Simulation summary

formula & case & theory & remark & result \\
\hline
gas-phase dissociative ionization e⁻ + SbHMe → SbMe⁺ + H + 2 e⁻ & - & PBE0-D3(BJ)//ωB97X-D3(BJ) & not checked against measurements & thermochemical reaction threshold ΔE(0 K) 10.53 eV \\
slab model of the monoclinic HfO2 (-101) surface (P21/c, free-standing, 8 cation layers) & HCl coverage of 1 per 35 Å² on each side & r²SCAN+rVV10 & not checked against measurements & mean bond length in cation plane 1 from each surface, averaged over both sides 2.129 Å; mean bond length in cation plane 2 from each surface, averaged over both sides 2.125 Å; mean bond length in cation plane 3 from each surface, averaged over both sides 2.126 Å; mean bond length in cation plane 4 from each surface, averaged over both sides 2.125 Å \\